Calculated properties

Calculations on gaseous SbH2(NCO)⁺ (doublet, cation of: dihydrido(isocyanato)antimony) with ωB97X-D3(BJ) yield a zero-point energy of 0.738 eV, a lowest vibrational frequency in the harmonic approximation of 86 cm^-1 and a maximum harmonic vibrational wavenumber of 2351 cm^-1.
Calculations on gaseous ZrH2Cl2⁺ (doublet, rearranged, cation of: dichlorodihydridozirconium) with ωB97X-D3(BJ) yield a zero-point energy of 0.465 eV, a lowest vibrational frequency in the harmonic approximation of 82 cm^-1 and a maximum harmonic vibrational wavenumber of 3851 cm^-1.
With ωB97X-D3(BJ), we obtain for gaseous TaOBr (name: bromooxotantalum) (remark: a ground state's spin is unsure) a zero-point energy of 0.090 eV.
Calculations on gaseous Mg(iPr-amd)2⁺ (doublet, cation of: bis(N,N'-diisopropylacetamidinato)magnesium) with ωB97X-D3(BJ) yield a zero-point energy of 13.373 eV.
With ωB97X-D3(BJ), we obtain for gaseous SbHBr2⁻ (doublet, anion of: dibromohydridoantimony) a zero-point energy of 0.197 eV.
With ωB97X-D3(BJ), we obtain for gaseous IrOF2 (name: difluorooxoiridium) a zero-point energy of 0.188 eV.
Calculations on gaseous CF3COF⁻ (doublet, anion of: trifluoroacetyl fluoride) with ωB97X-D3(BJ) yield a zero-point energy of 0.638 eV, a lowest vibrational frequency in the harmonic approximation of 78 cm^-1 and a maximum harmonic vibrational wavenumber of 1596 cm^-1.
With ωB97X-D3(BJ), we obtain for gaseous SO2F (name: fluorodioxosulfur) a zero-point energy of 0.292 eV.
Calculations on gaseous TiF(OH)2⁺ (singlet, cation of: fluorodihydroxotitanium) with ωB97X-D3(BJ) yield a zero-point energy of 0.764 eV, a lowest vibrational frequency in the harmonic approximation of 78 cm^-1 and a maximum harmonic vibrational wavenumber of 3844 cm^-1.
With ωB97X-D3(BJ), we obtain for gaseous MoO2H2 (name: dihydridodioxomolybdenum) a zero-point energy of 0.561 eV, a lowest vibrational frequency in the harmonic approximation of 371 cm^-1 and a maximum harmonic vibrational wavenumber of 1974 cm^-1.
With ωB97X-D3(BJ), we obtain for gaseous BH(OEt)⁺ (singlet, cation of: ethoxohydridoboron) a zero-point energy of 2.253 eV.
With ωB97X-D3(BJ), we obtain for gaseous CuCl(PMe3) (name: chloro(trimethylphosphine)copper) a zero-point energy of 3.178 eV.